clean (100)-oriented TiN surface, reaction Ru(acac)2(CO)2 → C12H13O6Ru* + H* (by C-H scission, with the H going to the surface's N; Ru(acac)2(CO)2 = bis(acetylacetonato)dicarbonylruthenium) at a full inhibitor layer of aniline (bound by aniline → C6H6N* + ½ H2; 4.5 per nm²), less one molecule per cell,, 1.78 nm² cell, gas at 10 Pa by transition-state theory on r2SCAN+rVV10 (remark: not checked against measurements; an unconfirmed saddle; the product can fall back, so it assumes a further step that takes 1 s; with estimated vibrations) => log10 of the site-normalised net rate (s⁻¹) at 150 °C, parallel reactions not considered -29.8, log10 of the site-normalised net rate (s⁻¹) at 250 °C, parallel reactions not considered -27.7, log10 of the site-normalised net rate (s⁻¹) at 350 °C, parallel reactions not considered -26.2
pristine W(110), reaction MoCl5 → MoCl4* + Cl* at a full inhibitor layer of phenol (bound by phenol → C6H5O* + ½ H2; 2.7 per nm²), less one molecule per cell,, 1.48 nm² cell, gas at 10 Pa by transition-state theory on optB88-vdW//r2SCAN+rVV10 (remark: not checked against measurements; with estimated vibrations) => log10 of the site-normalised net rate (s⁻¹) at 250 °C, parallel reactions not considered 4.1, log10 of the site-normalised net rate (s⁻¹) at 400 °C, parallel reactions not considered 4.1, log10 of the site-normalised net rate (s⁻¹) at 550 °C, parallel reactions not considered 3.9
bare Ru(0001), reaction Ru(tmm)(CO)3 → Ru(tmm)(CO)2* + CO* (Ru(tmm)(CO)3 = tricarbonyl(trimethylenemethane)ruthenium) at a full inhibitor layer of butyl(dimethylamino)dimethylsilane (bound by SiMe2(nBu)(NMe2) → SiC8H20N* + ½ H2; 1.9 per nm²), less one molecule per cell,, 1.57 nm² cell, gas at 10 Pa by transition-state theory on optB88-vdW//r2SCAN+rVV10 (remark: not checked against measurements; the product can fall back, so it assumes a further step that takes 1 s; with estimated vibrations) => log10 of the site-normalised net rate (s⁻¹) at 150 °C, parallel reactions not considered -1.5, log10 of the site-normalised net rate (s⁻¹) at 250 °C, parallel reactions not considered -1.2, log10 of the site-normalised net rate (s⁻¹) at 350 °C, parallel reactions not considered -1.0
hydroxylated ($\bar{1}$11) surface of monoclinic HfO$_{2}$ with terminal and bridging OH coverages of 2.3 and 2.3 nm⁻², respectively, reaction O-H* + HfCp(NMe2)3 → O-Hf(NMe2)3* + CpH (HfCp(NMe2)3 = (cyclopentadienyl)tris(dimethylamido)hafnium), 1.31 nm² cell, gas at 10 Pa by transition-state theory on optB88-vdW//r2SCAN+rVV10 (remark: r2SCAN+rVV10 missed its lab check on sticking probabilities; a lower path may exist; with estimated vibrations) => log10 of the site-normalised net rate (s⁻¹) at 150 °C, parallel reactions not considered 0.8, log10 of the site-normalised net rate (s⁻¹) at 250 °C, parallel reactions not considered -0.2, log10 of the site-normalised net rate (s⁻¹) at 350 °C, parallel reactions not considered -0.8, log10 of the site-normalised net rate (s⁻¹) at 450 °C, parallel reactions not considered -1.3
amorphous SiO$_{2}$ surface with an OH density of 4.1 nm⁻², reaction [C4H12NSi]* + Ru(cymene)(chd) → [C4H12NSi]Ru(cymene)* + chd (Ru(cymene)(chd) = (1,3-cyclohexadiene)(p-cymene)ruthenium) at a full inhibitor layer of bis(dimethylamino)dimethylsilane (bound by SiMe2(NMe2)2 + H* → SiC4H12N* + C2H7N; 2.1 per nm²), 1.45 nm² cell, gas at 10 Pa by transition-state theory on optB88-vdW//r2SCAN+rVV10 (remark: not checked against measurements; a spectator ligand has slipped on or left its metal; no saddle was found; one patch of a glass that a learned potential made; the products lie above the transition state; the slab has a lower form; with estimated vibrations) => log10 of the site-normalised net rate (s⁻¹) at 150 °C, parallel reactions not considered -26.3, log10 of the site-normalised net rate (s⁻¹) at 250 °C, parallel reactions not considered -21.0, log10 of the site-normalised net rate (s⁻¹) at 350 °C, parallel reactions not considered -17.3
amorphous Al2O3 with 7.2 OH per nm², reaction O-[C3H9Si]* + MoO2(acac)2 → O-MoO(acac)2(O[C3H9Si])* (MoO2(acac)2 = bis(acetylacetonato)dioxomolybdenum) at a full inhibitor layer of (dimethylamino)trimethylsilane (bound by SiMe3(NMe2) + H* → SiC3H9* + C2H7N; 2.7 per nm²), less one molecule per cell,, 1.11 nm² cell, gas at 10 Pa by transition-state theory on optB88-vdW//r2SCAN+rVV10 (remark: not checked against measurements; an unconfirmed saddle; crowded by its periodic images; one patch of a glass that a learned potential made; the slab has a lower form; with estimated vibrations) => log10 of the site-normalised net rate (s⁻¹) at 150 °C, parallel reactions not considered -17.4, log10 of the site-normalised net rate (s⁻¹) at 250 °C, parallel reactions not considered -11.7, log10 of the site-normalised net rate (s⁻¹) at 350 °C, parallel reactions not considered -9.9
pristine Cu(111), reaction CoCp(CO)2 → Co(C5H5)(CO)* + CO* (CoCp(CO)2 = dicarbonyl(cyclopentadienyl)cobalt) at a full inhibitor layer of acetylacetone (enol) (bound by Hacac → C5H7O2* + ½ H2; 2.7 per nm²), less one molecule per cell,, 1.48 nm² cell, gas at 10 Pa by transition-state theory on rev-vdW-DF2//r2SCAN+rVV10 (remark: not checked against measurements; an unconfirmed saddle; the inhibitors move aside, over an unknown barrier; the product can fall back, so it assumes a further step that takes 1 s; with estimated vibrations) => log10 of the site-normalised net rate (s⁻¹) at 150 °C, parallel reactions not considered -2.4, log10 of the site-normalised net rate (s⁻¹) at 250 °C, parallel reactions not considered -4.5, log10 of the site-normalised net rate (s⁻¹) at 350 °C, parallel reactions not considered -5.8